1. La2Ag3AuAl4 in P-4m2: r²SCAN unscreened free-electron (Drude) plasma energy 4.68 eV, smallest eigenvalue of the unscreened plasma frequency tensor 3.77 eV, energy of the lowest plasmon mode 11.84 eV, −ε1/ε2 at 633 nm 0.19, solar absorptance αs (opaque) 38 %, T_lum (film thickness 10 nm) 31 %
2. LaYNi in P21/m: r²SCAN unscreened free-electron (Drude) plasma energy 2.64 eV, smallest eigenvalue of the unscreened plasma frequency tensor 2.24 eV, energy of the lowest plasmon mode 11.83 eV, −ε1/ε2 at 633 nm 0.07, solar absorptance αs (opaque) 43 %, T_lum (film thickness 10 nm) 27 %
3. Y2Pd4InSi3 in #115: r²SCAN unscreened free-electron (Drude) plasma energy 5.11 eV, smallest eigenvalue of the unscreened plasma frequency tensor 4.77 eV, energy of the lowest plasmon mode 14.79 eV, −ε1/ε2 at 633 nm 0.41, solar absorptance αs (opaque) 39 %, T_lum (film thickness 10 nm) 39 %
4. Mg2FeO4 in Fd-3m: r2SCAN+U unscreened free-electron (Drude) plasma energy 1.84 eV, energy of the lowest plasmon mode 1.94 eV, width of the transparent region above the plasmon frequency 1.88 eV, solar absorptance αs (opaque) 60 %, T_lum (film thickness 10 nm) 98 %, mean imaginary part of the interband dielectric function from 800 to 2500 nm 7.3
5. SrLa5Au6 in #65: r²SCAN unscreened free-electron (Drude) plasma energy 4.33 eV, smallest eigenvalue of the unscreened plasma frequency tensor 4.11 eV, energy of the lowest plasmon mode 10.69 eV, −ε1/ε2 at 633 nm 0.46, solar absorptance αs (opaque) 38 %, T_lum (film thickness 10 nm) 41 %
6. Ba2Au3Al4Si in P-4m2: r²SCAN unscreened free-electron (Drude) plasma energy 4.02 eV, smallest eigenvalue of the unscreened plasma frequency tensor 2.21 eV, energy of the lowest plasmon mode 11.63 eV, −ε1/ε2 at 633 nm 0.27, solar absorptance αs (opaque) 38 %, T_lum (film thickness 10 nm) 28 %
7. Na3Au2Sn4 in #12: r²SCAN unscreened free-electron (Drude) plasma energy 3.22 eV, smallest eigenvalue of the unscreened plasma frequency tensor 2.03 eV, energy of the lowest plasmon mode 11.60 eV, solar absorptance αs (opaque) 49 %, T_lum (film thickness 10 nm) 16 %, spectral width of the hyperbolic regime 0.04 eV
8. Hf2Zn3Ga3 in #47: r²SCAN unscreened free-electron (Drude) plasma energy 5.51 eV, smallest eigenvalue of the unscreened plasma frequency tensor 5.08 eV, energy of the lowest plasmon mode 15.86 eV, solar absorptance αs (opaque) 45 %, T_lum (film thickness 10 nm) 15 %, spectral width of the hyperbolic regime 0.00 eV
9. ScTiSnN in #186: r²SCAN unscreened free-electron (Drude) plasma energy 4.63 eV, smallest eigenvalue of the unscreened plasma frequency tensor 2.82 eV, energy of the lowest plasmon mode 6.83 eV, solar absorptance αs (opaque) 45 %, T_lum (film thickness 10 nm) 26 %, spectral width of the hyperbolic regime 0.00 eV
10. Mg2IrPd in P4/mmm: r²SCAN unscreened free-electron (Drude) plasma energy 5.87 eV, smallest eigenvalue of the unscreened plasma frequency tensor 5.64 eV, energy of the lowest plasmon mode 15.74 eV, −ε1/ε2 at 633 nm 0.53, solar absorptance αs (opaque) 35 %, T_lum (film thickness 10 nm) 28 %
11. Ba4PAt3 in #65: r2SCAN+rVV10 unscreened free-electron (Drude) plasma energy 2.50 eV, smallest eigenvalue of the unscreened plasma frequency tensor 2.34 eV, energy of the lowest plasmon mode 1.54 eV, width of the transparent region above the plasmon frequency 0.00 eV, solar absorptance αs (opaque) 69 %, T_lum (film thickness 10 nm) 81 %
12. NbMnRuIr in #216: r²SCAN unscreened free-electron (Drude) plasma energy 3.22 eV, energy of the lowest plasmon mode 14.05 eV, solar absorptance αs (opaque) 43 %, T_lum (film thickness 10 nm) 11 %, mean imaginary part of the interband dielectric function from 800 to 2500 nm 35
13. La3Sn5 in #63: r²SCAN unscreened free-electron (Drude) plasma energy 2.45 eV, smallest eigenvalue of the unscreened plasma frequency tensor 2.21 eV, energy of the lowest plasmon mode 12.97 eV, solar absorptance αs (opaque) 44 %, T_lum (film thickness 10 nm) 20 %, spectral width of the hyperbolic regime 0.00 eV
14. Rh2Pt2Zn in #12: r²SCAN unscreened free-electron (Drude) plasma energy 3.69 eV, smallest eigenvalue of the unscreened plasma frequency tensor 3.23 eV, −ε1/ε2 at 633 nm 0.49, solar absorptance αs (opaque) 28 %, T_lum (film thickness 10 nm) 12 %, spectral width of the hyperbolic regime 0.00 eV
15. MnFe in #164: r²SCAN unscreened free-electron (Drude) plasma energy 3.51 eV, smallest eigenvalue of the unscreened plasma frequency tensor 2.54 eV, energy of the lowest plasmon mode 9.27 eV, −ε1/ε2 at 633 nm 0.11, solar absorptance αs (opaque) 38 %, T_lum (film thickness 10 nm) 23 %
16. CaZnGa in #194: r²SCAN unscreened free-electron (Drude) plasma energy 4.62 eV, smallest eigenvalue of the unscreened plasma frequency tensor 3.76 eV, energy of the lowest plasmon mode 12.36 eV, −ε1/ε2 at 633 nm 0.41, solar absorptance αs (opaque) 36 %, T_lum (film thickness 10 nm) 28 %
17. Zr4Al2CN in #164: r²SCAN unscreened free-electron (Drude) plasma energy 3.54 eV, smallest eigenvalue of the unscreened plasma frequency tensor 3.05 eV, energy of the lowest plasmon mode 15.81 eV, solar absorptance αs (opaque) 48 %, T_lum (film thickness 10 nm) 26 %, spectral width of the hyperbolic regime 0.00 eV
18. TaPd9Al2 in P4/mmm: r²SCAN unscreened free-electron (Drude) plasma energy 3.17 eV, smallest eigenvalue of the unscreened plasma frequency tensor 2.73 eV, solar absorptance αs (opaque) 40 %, T_lum (film thickness 10 nm) 12 %, spectral width of the hyperbolic regime 0.00 eV, mean imaginary part of the interband dielectric function from 800 to 2500 nm 31
19. YZrP2 in #166: r²SCAN unscreened free-electron (Drude) plasma energy 5.00 eV, smallest eigenvalue of the unscreened plasma frequency tensor 4.84 eV, energy of the lowest plasmon mode 17.54 eV, solar absorptance αs (opaque) 54 %, T_lum (film thickness 10 nm) 44 %, spectral width of the hyperbolic regime 0.00 eV
20. SrIrPdGe2 in I-4m2: r²SCAN unscreened free-electron (Drude) plasma energy 4.30 eV, smallest eigenvalue of the unscreened plasma frequency tensor 3.91 eV, energy of the lowest plasmon mode 14.47 eV, −ε1/ε2 at 633 nm 0.23, solar absorptance αs (opaque) 45 %, T_lum (film thickness 10 nm) 40 %
21. NbCo in #62: r²SCAN unscreened free-electron (Drude) plasma energy 2.11 eV, smallest eigenvalue of the unscreened plasma frequency tensor 1.75 eV, energy of the lowest plasmon mode 17.28 eV, solar absorptance αs (opaque) 39 %, T_lum (film thickness 10 nm) 13 %, spectral width of the hyperbolic regime 0.00 eV
22. Sc6Ni2Ge in #71: r²SCAN unscreened free-electron (Drude) plasma energy 1.43 eV, smallest eigenvalue of the unscreened plasma frequency tensor 1.32 eV, energy of the lowest plasmon mode 14.13 eV, solar absorptance αs (opaque) 45 %, T_lum (film thickness 10 nm) 27 %, spectral width of the hyperbolic regime 0.00 eV
23. Y3NiPd2 in #11: r²SCAN unscreened free-electron (Drude) plasma energy 3.32 eV, smallest eigenvalue of the unscreened plasma frequency tensor 2.76 eV, energy of the lowest plasmon mode 11.53 eV, −ε1/ε2 at 633 nm 0.20, solar absorptance αs (opaque) 42 %, T_lum (film thickness 10 nm) 30 %
24. ordered ThSb0.8As0.2 in #166: r2SCAN+rVV10 unscreened free-electron (Drude) plasma energy 3.66 eV, smallest eigenvalue of the unscreened plasma frequency tensor 3.30 eV, energy of the lowest plasmon mode 11.30 eV, solar absorptance αs (opaque) 55 %, T_lum (film thickness 10 nm) 53 %, spectral width of the hyperbolic regime 0.00 eV